Simulation summary

According to ωB97M(2)//PBE0-D3(BJ), the gas-phase reaction CH3CHCHCCH → CH3CCCCH + H2 (remark: not checked against measurements) has a reaction enthalpy at 298 K of 162.7 kJ/mol.